Simulation summary

## tetragonal ordered W0.5Mo0.5VO5 (P-4), nanosheet, 2-layer-thick film
PBE+D3(BJ) results
cleaving energy: 0.64 J/m²

## δ-gallium(II) selenide, nanosheet, 2-layer-thick film
r2SCAN+D3(BJ) results
cleaving energy: 0.26 J/m²